DFT results

ωB97M-V/SMD//B3LYP-D4 run on Si–O bond cleavage in the silicon cluster model SiH(SiH3)2-OH by H3PO4 in aqueous solution, explicit solvation by 3 extra waters, 1 molar etchant, direct channel, not via an adduct (remark: this method missed its lab check) finished: electronic part (gas phase) of the Gibbs activation barrier at 25 °C = -50.1 kJ mol⁻¹, continuum solvation term of the activation Gibbs energy ΔG‡ at 25 °C = 49.7 kJ mol⁻¹, zero-point correction to the Gibbs free energy barrier at 25 °C = 2.2 kJ mol⁻¹, ΔH‡_thermal (25 °C, excl. ZPE) = -1.9 kJ mol⁻¹, entropy correction (-TΔS) to the Gibbs activation energy at 25 °C = 58.2 kJ mol⁻¹
ωB97M-V/SMD//B3LYP-D4 run on the aqueous cleavage of the Si-C bond of Si(OH)3-CH2SiH3 (a cluster model of SiC or SiCO) by HF2⁻, 3 further explicit waters, etchant at 1 mol/L, associative path (remark: this method missed its lab check) finished: electronic part (gas phase) of the Gibbs activation barrier at 25 °C = -31.6 kJ mol⁻¹, continuum solvation term of the activation Gibbs energy ΔG‡ at 25 °C = 112.0 kJ mol⁻¹, zero-point correction to the Gibbs free energy barrier at 25 °C = 6.9 kJ mol⁻¹, ΔH‡_thermal (25 °C, excl. ZPE) = -2.2 kJ mol⁻¹, entropy correction (-TΔS) to the Gibbs activation energy at 25 °C = 57.8 kJ mol⁻¹